{"formula": "O(2×1)/Mo(110) with threefold-hollow adsorption at θ_O = 0.5", "case": "C atom (in C2H6N; bonded to 3 H and N; one of 2 alike) of reacted ZrCp(NMe2)3 (split into C9H17N2Zr (on Mo and O) and C2H6N (on Mo)), adsorbate coverage of 0.89 per nm²", "xc": "PBEsol ΔSCF on r2SCAN+rVV10 geometries", "remark": "not checked against measurements; other products may be lower", "core-level C 1s binding-energy shift (relative to C bonded to 3 H and N in gaseous ZrCp(NMe2)3, after adding the adsorbate-free surface's work function) [eV]": -0.42}
{"formula": "cubic BN", "case": "V_{B}-Si_{B} associate, charge -1, spin 1/2, about Cs symmetry, nucleus: N with 3 B at 1.52 Å, with the most spin", "xc": "PBEsol on HSE06 geometries", "isotropic ¹⁴N hyperfine coupling a [MHz]": 35.5, "axial ¹⁴N hyperfine coupling b (A∥ = a + 2b) [MHz]": 28.2, "quadrupole coupling eQVzz/h of ¹⁴N [MHz]": 1.30, "net spin on the atom (in its Voronoi cell) [electrons]": 0.531}